Calculated properties

At the r2SCAN level, BaLaRh4 (space group F-43m, #216) shows a Tc using a Morel–Anderson pseudopotential μ* of 0.10 of 1.6 K and a Tc using a Morel–Anderson pseudopotential μ* of 0.16 of 0.48 K. According to r2SCAN + SOC, n-type carriers in Ba3YRhO6 (space group R-3c, #167) has a Seebeck coefficient (1e+18 cm⁻³ doping, 600 K) of -786 μV/K, a Seebeck coefficient (1e+19 cm⁻³ doping, 600 K) of -588 μV/K, a Seebeck coefficient (1e+20 cm⁻³ doping, 600 K) of -389 μV/K and a Seebeck coefficient (1e+21 cm⁻³ doping, 600 K) of -193 μV/K.